{"compound": "gas-phase dissociative ionization e⁻ + OEt → HCHO⁺ + CH3 + 2 e⁻", "system": "parent molecule: ethoxyl radical", "method": "r²SCAN-D4//ωB97X-D3(BJ)", "remark": "not checked against measurements; a structure keeps a stray imaginary mode", "thermodynamic threshold energy at 0 K [eV]": 11.21}
{"compound": "abstraction reaction WF6 + H → WF5 + HF in the gas phase", "method": "ωB97X-D3(BJ)", "q_Hirshfeld(W) in product 1 [e]": 0.94, "length of the new hydrogen–fluorine bond in the second reaction product [Å]": 0.93, "Mayer's bond order for the new hydrogen-fluorine bond in the second-listed product": 0.97}